Mo2VReS8 [Pmm2], -2.4% biaxial strain in the (010) plane by r2SCAN+D3(BJ) → unit-cell edge length a 3.107 Å, length of lattice vector b 11.97 Å, unit-cell parameter c 5.357 Å, density ρ 5.715 g/cm^3, mean nearest-neighbour distance 2.354 Å, minimum distance from Mo to its nearest neighbors 2.365 Å
Ni2Ag3Cu2Ga [Pmmm], at 9 GPa by DFT-PBE → unit-cell edge length a 3.754 Å, length of lattice vector b 3.960 Å, unit-cell parameter c 7.174 Å, density ρ 9.931 g/cm^3, mean nearest-neighbour distance 2.574 Å, minimum distance from Cu to its nearest neighbors 2.581 Å
SnBi2S6 [R3], -1% biaxial strain in the (0001) plane by PBE+D3(BJ) → unit-cell edge length a 6.369 Å, unit-cell parameter c 19.15 Å, density ρ 5.399 g/cm^3, mean nearest-neighbour distance 2.613 Å, minimum distance from S to its nearest neighbors 2.528 Å, maximum distance from S to its first-shell neighbors 2.820 Å
MgZnO2 [P3m1], -1.5% uniaxial strain along [11-20] by DFT-PBE → unit-cell edge length a 3.299 Å, unit-cell parameter c 15.73 Å, density ρ 4.132 g/cm^3, mean nearest-neighbour distance 1.992 Å, minimum distance from Mg to its nearest neighbors 1.977 Å, maximum distance from Mg to its first-shell neighbors 2.001 Å
Zn4TeSSe2 [P3m1], +1% biaxial strain in the (0001) plane by DFT-r2SCAN → unit-cell edge length a 4.077 Å, unit-cell parameter c 39.51 Å, density ρ 5.074 g/cm^3, mean nearest-neighbour distance 2.442 Å, minimum distance from Te to its nearest neighbors 2.571 Å, maximum distance from Te to its first-shell neighbors 2.644 Å
WMoN2 [P-3m1], -1.5% uniaxial strain along [1-100] by DFT-PBEsol → unit-cell edge length a 2.803 Å, unit-cell parameter c 5.714 Å, density ρ 13.02 g/cm^3, mean nearest-neighbour distance 2.161 Å, minimum distance from N to its nearest neighbors 2.160 Å, maximum distance from N to its first-shell neighbors 2.170 Å
Cu2MgSiO4 [P-3m1], at 3 GPa by DFT-PBE → unit-cell edge length a 2.921 Å, unit-cell parameter c 11.62 Å, density ρ 4.707 g/cm^3, mean nearest-neighbour distance 1.848 Å, minimum distance from Si to its nearest neighbors 1.903 Å, maximum distance from Si to its first-shell neighbors 1.903 Å
YAl4N5 [R-3m] by DFT-PBE → unit-cell edge length a 3.012 Å, unit-cell parameter c 36.90 Å, density ρ 4.587 g/cm^3, mean nearest-neighbour distance 2.105 Å, minimum distance from Y to its nearest neighbors 2.311 Å, maximum distance from Y to its first-shell neighbors 2.311 Å